free pair of neutral potassium and calcium atoms, lowest electronic state found, the interaction energy over the bare nuclei's repulsion
functional: scalar-relativistic r2SCAN
remark: not checked against measurements
screening function (0.2 Å apart): 0.272
screening function (0.25 Å apart): 0.219
screening function (0.3 Å apart): 0.175
screening function (0.35 Å apart): 0.140
screening function (0.4 Å apart): 0.114
screening function (0.45 Å apart): 0.0943

an isolated pair of neutral Kr and Ag atoms, lowest electronic state found, the interaction energy over the bare nuclei's repulsion
functional: scalar-relativistic r2SCAN
remark: not checked against measurements
screening function (0.3 Å apart): 0.125
screening function (0.35 Å apart): 0.0991
screening function (0.4 Å apart): 0.0804
screening function (0.45 Å apart): 0.0637
screening function (0.5 Å apart): 0.0509
screening function (0.6 Å apart): 0.0342

free pair of neutral hydrogen and yttrium atoms, lowest electronic state found, the interaction energy over the bare nuclei's repulsion
functional: scalar-relativistic r2SCAN
remark: not checked against measurements
screening function (1.2 Å apart): 0.00567
screening function (1.3 Å apart): 0.00175
screening function (1.4 Å apart): -0.00140
screening function (1.5 Å apart): -0.00390

free pair of neutral xenon and lanthanum atoms, lowest electronic state found, the interaction energy over the bare nuclei's repulsion
functional: scalar-relativistic r2SCAN
remark: not checked against measurements
screening function (0.35 Å apart): 0.0848
screening function (0.4 Å apart): 0.0669
screening function (0.45 Å apart): 0.0538
screening function (0.5 Å apart): 0.0431
screening function (0.6 Å apart): 0.0283
screening function (0.7 Å apart): 0.0201

free pair of neutral chromium and gold atoms, lowest electronic state found, the interaction energy over the bare nuclei's repulsion
functional: scalar-relativistic r2SCAN
remark: not checked against measurements
screening function (2.2 Å apart): -0.000155

free pair of neutral silicon and germanium atoms, lowest electronic state found, the interaction energy over the bare nuclei's repulsion
functional: scalar-relativistic r2SCAN
remark: not checked against measurements
screening function (0.5 Å apart): 0.0689
screening function (0.6 Å apart): 0.0474
screening function (0.7 Å apart): 0.0314
screening function (0.8 Å apart): 0.0211
screening function (0.9 Å apart): 0.0146
screening function (1 Å apart): 0.0103

free pair of neutral antimony and iridium atoms, lowest electronic state found, the interaction energy over the bare nuclei's repulsion
functional: scalar-relativistic r2SCAN
remark: not checked against measurements
screening function (0.9 Å apart): 0.00782
screening function (1 Å apart): 0.00551

free pair of neutral zirconium and lutetium atoms, lowest electronic state found, the interaction energy over the bare nuclei's repulsion
functional: scalar-relativistic r2SCAN
remark: not checked against measurements
screening function (0.35 Å apart): 0.0820
screening function (0.4 Å apart): 0.0642
screening function (0.45 Å apart): 0.0508
screening function (0.5 Å apart): 0.0401
screening function (0.6 Å apart): 0.0250
screening function (0.7 Å apart): 0.0165

free pair of neutral gallium and rubidium atoms, lowest electronic state found, the interaction energy over the bare nuclei's repulsion
functional: scalar-relativistic r2SCAN
remark: not checked against measurements
screening function (2 Å apart): 0.000412
screening function (2.2 Å apart): 0.000202
screening function (2.4 Å apart): 7.27e-05
screening function (2.6 Å apart): -4.61e-06
screening function (2.8 Å apart): -4.57e-05

an isolated pair of neutral Zn and Xe atoms, lowest electronic state found, the interaction energy over the bare nuclei's repulsion
functional: scalar-relativistic r2SCAN
remark: not checked against measurements
screening function (3.5 Å apart): 8.55e-06
screening function (3.75 Å apart): 3.24e-06

free pair of neutral antimony and platinum atoms, lowest electronic state found, the interaction energy over the bare nuclei's repulsion
functional: scalar-relativistic r2SCAN
remark: not checked against measurements; lacks spin-orbit coupling, which matters here
screening function (1.2 Å apart): 0.00278
screening function (1.3 Å apart): 0.00192
screening function (1.4 Å apart): 0.00131
screening function (1.5 Å apart): 0.000851
screening function (1.6 Å apart): 0.000529
screening function (1.8 Å apart): 0.000141

free pair of neutral strontium and rhenium atoms, lowest electronic state found, the interaction energy over the bare nuclei's repulsion
functional: scalar-relativistic r2SCAN
remark: not checked against measurements; lacks spin-orbit coupling, which matters here
screening function (1.8 Å apart): 0.000238
screening function (2 Å apart): 7.66e-05
screening function (2.2 Å apart): 4.31e-06
screening function (2.4 Å apart): -2.91e-05
screening function (2.6 Å apart): -3.86e-05

free pair of neutral neon and cadmium atoms, lowest electronic state found, the interaction energy over the bare nuclei's repulsion
functional: scalar-relativistic r2SCAN
remark: not checked against measurements
screening function (0.5 Å apart): 0.0690
screening function (0.6 Å apart): 0.0466
screening function (0.7 Å apart): 0.0325
screening function (0.8 Å apart): 0.0232
screening function (0.9 Å apart): 0.0169
screening function (1 Å apart): 0.0124

an isolated pair of neutral Ru and Hg atoms, lowest electronic state found, the interaction energy over the bare nuclei's repulsion
functional: scalar-relativistic r2SCAN
remark: not checked against measurements
screening function (0.4 Å apart): 0.0627
screening function (0.45 Å apart): 0.0491
screening function (0.5 Å apart): 0.0390
screening function (0.6 Å apart): 0.0258
screening function (0.7 Å apart): 0.0174
screening function (0.8 Å apart): 0.0117

free pair of neutral hydrogen and carbon atoms, lowest electronic state found, the interaction energy over the bare nuclei's repulsion
functional: scalar-relativistic r2SCAN
remark: not checked against measurements
screening function (0.05 Å apart): 0.772
screening function (0.07 Å apart): 0.703
screening function (0.1 Å apart): 0.620
screening function (0.125 Å apart): 0.564
screening function (0.15 Å apart): 0.518
screening function (0.2 Å apart): 0.440

free pair of neutral arsenic and hafnium atoms, lowest electronic state found, the interaction energy over the bare nuclei's repulsion
functional: scalar-relativistic r2SCAN
remark: not checked against measurements; lacks spin-orbit coupling, which matters here
screening function (1 Å apart): 0.00534
screening function (1.1 Å apart): 0.00371
screening function (1.2 Å apart): 0.00258
screening function (1.3 Å apart): 0.00180
screening function (1.4 Å apart): 0.00124
screening function (1.5 Å apart): 0.000825

free pair of neutral tin and mercury atoms, lowest electronic state found, the interaction energy over the bare nuclei's repulsion
functional: scalar-relativistic r2SCAN
remark: not checked against measurements
screening function (1.5 Å apart): 0.00102
screening function (1.6 Å apart): 0.000704
screening function (1.8 Å apart): 0.000322
screening function (2 Å apart): 0.000131
screening function (2.2 Å apart): 3.76e-05
screening function (2.4 Å apart): -6.02e-06

free pair of neutral potassium and copper atoms, lowest electronic state found, the interaction energy over the bare nuclei's repulsion
functional: scalar-relativistic r2SCAN
remark: not checked against measurements
screening function (0.2 Å apart): 0.260
screening function (0.25 Å apart): 0.200
screening function (0.3 Å apart): 0.154
screening function (0.35 Å apart): 0.121
screening function (0.4 Å apart): 0.0977
screening function (0.45 Å apart): 0.0804

free pair of neutral boron and lanthanum atoms, lowest electronic state found, the interaction energy over the bare nuclei's repulsion
functional: scalar-relativistic r2SCAN
remark: not checked against measurements
screening function (0.45 Å apart): 0.0882
screening function (0.5 Å apart): 0.0731
screening function (0.6 Å apart): 0.0504
screening function (0.7 Å apart): 0.0356

single gas-phase pair of neutral V atoms, lowest electronic state found, the interaction energy over the bare nuclei's repulsion
functional: scalar-relativistic r2SCAN
remark: not checked against measurements
screening function (0.2 Å apart): 0.261
screening function (0.25 Å apart): 0.203
screening function (0.3 Å apart): 0.157
screening function (0.35 Å apart): 0.122
screening function (0.4 Å apart): 0.0972
screening function (0.45 Å apart): 0.0792

free pair of neutral phosphorus and ruthenium atoms, lowest electronic state found, the interaction energy over the bare nuclei's repulsion
functional: scalar-relativistic r2SCAN
remark: not checked against measurements
screening function (0.2 Å apart): 0.248
screening function (0.25 Å apart): 0.190
screening function (0.3 Å apart): 0.150
screening function (0.35 Å apart): 0.122
screening function (0.4 Å apart): 0.0988
screening function (0.45 Å apart): 0.0793

free pair of neutral selenium and ruthenium atoms, lowest electronic state found, the interaction energy over the bare nuclei's repulsion
functional: scalar-relativistic r2SCAN
remark: not checked against measurements
screening function (1.3 Å apart): 0.00239
screening function (1.4 Å apart): 0.00152
screening function (1.5 Å apart): 0.000909
screening function (1.6 Å apart): 0.000487
screening function (1.8 Å apart): -4.2e-05
screening function (2 Å apart): -0.000299

free pair of neutral gallium and bromine atoms, lowest electronic state found, the interaction energy over the bare nuclei's repulsion
functional: scalar-relativistic r2SCAN
remark: not checked against measurements
screening function (1.2 Å apart): 0.00361
screening function (1.3 Å apart): 0.00246
screening function (1.4 Å apart): 0.00161
screening function (1.5 Å apart): 0.000969
screening function (1.6 Å apart): 0.000496
screening function (1.8 Å apart): -0.000113

free pair of neutral calcium and hafnium atoms, lowest electronic state found, the interaction energy over the bare nuclei's repulsion
functional: scalar-relativistic r2SCAN
remark: not checked against measurements; lacks spin-orbit coupling, which matters here
screening function (1 Å apart): 0.00674
screening function (1.1 Å apart): 0.00482
screening function (1.2 Å apart): 0.00346
screening function (1.3 Å apart): 0.00249
screening function (1.4 Å apart): 0.00179
screening function (1.5 Å apart): 0.00127